First-principles data

Q: What does transition-state theory on rev-vdW-DF2//r²SCAN+rVV10 give for the reaction Ru(tmm)(CO)3 → Ru(tmm)(CO)2* + CO (Ru(tmm)(CO)3 = tricarbonyl(trimethylenemethane)ruthenium) at a full inhibitor layer of tris(dimethylamino)(methyl)silane (bound by SiMe(NMe2)3 + H* → SiC5H15N2* + C2H7N; 1.4 per nm²), less one molecule per cell, on non-crystalline SiO<sub>2</sub> with 4.1 surface OH groups per square nanometer (at a gas pressure of 10 Pa, in a 1.45 nm² simulation cell) (remark: not checked against measurements; an unconfirmed saddle; one patch of a glass that a learned potential made; the slab has a lower form; with estimated vibrations)?
A: The log10 of the forward rate constant from the adsorbed state (s⁻¹) at 250 °C is -5.9.